First-principles data

[HSE06 on r2SCAN geometries] amorphous InGaZnO4 of low density (4.75 g/cm³), In atom (neighbours O at 2.03, 2.07, 2.12, 2.19 and 2.27 Å; nearest metal Zn at 2.98 Å; 4.43 Å from the defect) at interstitial H (charge 0; as H on metal; nearest metals Zn at 1.6 Å, Ga at 3.5 Å, Ga at 4.1 Å, Ga at 4.2 Å and In at 4.4 Å) (remark: a learned potential made the glass; this method's Ga and In couplings were 30 to 70% too small in two measured radicals; the isotropic part lacks core polarization; this form is never the stable one in HSE06): Fermi contact term for ¹¹⁵In = -57.1 MHz, ¹¹⁵In hyperfine coupling tensor principal component (smallest in magnitude) = -52.7 MHz, principal hyperfine parameter Aii of ¹¹⁵In (second largest in magnitude) = -59.0 MHz, principal ¹¹⁵In hyperfine coupling constant of greatest magnitude = -59.6 MHz
[ωB97M-V//r2SCAN+rVV10 with a CCSD(T) cluster correction] α-cristobalite SiO2(101) with 4.9 single silanols per nm², etch step (*O)3Si(OH) + H2O(g) + H2O(g) → (*O)2Si(OH)2 + *OH + H2O(g) (H2O breaking the Si-O back bond, with a second H2O as the proton's relay), 1.63 nm² cell (remark: not checked against measurements; a better way to the gas may need less): product desorption energy = 0.34 eV
[transition-state theory on rev-vdW-DF2//r2SCAN+rVV10] clean Co(0001) surface, reaction Hf(NMe2)4 → Hf(NMe2)3* + NMe2* (Hf(NMe2)4 = tetrakis(dimethylamido)hafnium) at a full inhibitor layer of (dimethylamino)trimethylsilane (bound by SiMe3(NMe2) → SiC5H14N* + ½ H2; 2.0 per nm²), less one molecule per cell,, 1.47 nm² cell, gas at 10 Pa (remark: not checked against measurements; an unconfirmed saddle; the inhibitors move aside, over an unknown barrier; with estimated vibrations): log10 of the rate constant from the adsorbed state in s⁻¹ at 250 °C = 10.9, log10 of the rate constant of the reverse reaction in s⁻¹ at 250 °C = 9.0, log10 of the forward rate per site in s⁻¹ at 250 °C, ignoring the reverse reaction = 4.0
[ωB97M-V/SMD//B3LYP-D4] aqueous-phase Ge(SiH₃)₂(OH)-GeH₃, before any attack on the bond shown by the dash: Wiberg bond index of the Ge–Ge bond to the leaving group = 0.95, net atomic charge of the germanium centre from intrinsic atomic orbitals = 0.37 e, IAO-derived partial atomic charge on the Ge being displaced = 0.27 e, ε_HOMO = -9.115 eV, LUMO energy (may be a diffuse state) = 0.834 eV
[ωB97M-V//ωB97X-D3(BJ)] gas-phase dissociative electron attachment e⁻ + SiCl3(NHMe) → SiCl3⁻ + NHMe (remark: not checked against measurements): thermochemical threshold at 0 K = 1.47 eV
[a mean-field microkinetic model on rev-vdW-DF2 (worse than guessing on published processes)] thermal ALD of Ru on Ru(0001) from (1-isopropyl-4-methylbenzene)(cyclohexa-1,3-diene)ruthenium and O₃, doses: 10 Pa for 2 s then 100 Pa for 10 s, with 5 s purges, chd: 1,3-cyclohexadiene, cymene: p-cymene (remark: this model missed its lab check; the model has no sink for the precursor's carbon, so any that stays limits growth; no growth of Ru, with solid RuO2 favoured; that may be false, as this functional puts deposition too far uphill): net Ru atom uptake per ALD cycle at 100 °C = 0.00 atoms/nm², net Ru atom uptake per ALD cycle at 200 °C = 0.00 atoms/nm²
[r2SCAN] titanium at the Σ5 (001) twist grain boundary in body-centered cubic molybdenum, substituting on the most compressed Mo site, one solute atom per 0.99 nm² (remark: this method missed its lab check): solute segregation energy, referenced to a substitutional site in bulk Mo (negative values favour segregation) = 0.37 eV
[harmonic transition-state theory on optB88-vdW//rev-vdW-DF2] C₂H₂* → 2 CH* on B-precovered Rh(111) (23.8 B/nm²), 1.01 nm² cell (remark: the same calculation in rev-vdW-DF2 missed its lab check on clean surfaces' barriers; the layer has a lower arrangement that the search missed; the surface itself rearranges; counts from the reactant's rearranged layer; the top may be too high, as its layer is in a higher form than the reactant's): log10 of the probability of reaction per surface impingement from the gas at 300 °C = 0.0
[LDA on r2SCAN+rVV10 geometries] unsupported 8-cation-layer HfO₂ (100) slab cleaved from the tetragonal P42/nmc phase, indexed on a 3.6 × 3.6 × 5.2 Å cell, with 4 H2O taken up on each face per 37 Å² cell (remark: not checked against measurements; it may have no barrier to the lower form; only metastable): total energy referenced to the bulk monoclinic (P21/c) crystal and isolated H₂O molecules at T = 0 K = -156.6 meV per cation
[HSE06 ΔSCF on r2SCAN+rVV10 geometries] bare AlN(101̄0) surface, C atom (in CF; bonded to F, and to N and Al of the surface) of reacted CF2 (split into CF (on Al and N) and F (on Al)), coverage 1.08 per nm² (remark: not checked against measurements; other products may be lower; less sure, as electrons probably drifted into a level that the hole pulls down): XPS chemical shift of C 1s vs. C bonded to 2 F in CF₂(g) = -6.38 eV
[transition-state theory on r2SCAN+rVV10] Si(100)-2×1:H, with a single H on every dimer atom, reaction SnCl4 → SnCl3* + Cl* (opening one of the surface's Si-Si bonds), 1.18 nm² cell, gas at 10 Pa (remark: this method missed its lab check on sticking probabilities; other bonds change too; with estimated vibrations): log10 of the net rate per site in s⁻¹ at 150 °C, ignoring competing reactions = -12.1, log10 of the net rate per site in s⁻¹ at 250 °C, ignoring competing reactions = -9.7, log10 of the net rate per site in s⁻¹ at 350 °C, ignoring competing reactions = -8.1, log10 of the net rate per site in s⁻¹ at 450 °C, ignoring competing reactions = -7.2
[r2SCAN+rVV10//rev-vdW-DF2] CH₂NC(a) → CH₂(a) + CN(a) at the Si-terminated CoSi₂(111) surface (remark: not checked against measurements): reaction energy with each species adsorbed separately = -0.34 eV
[DD-r2SCAN] anatase TiO2 in I41/amd, Co on Ti's site, in its lowest form at each charge (remark: not checked against measurements): (2−/1−) CTL above the VBM = 2.59 eV, rate of change with pressure of ET − EV for the (-1/-2) level = 21 meV/GPa, shift per unit pressure of the (-1/-2) trap depth measured from the conduction band edge, EC − ET = -23 meV/GPa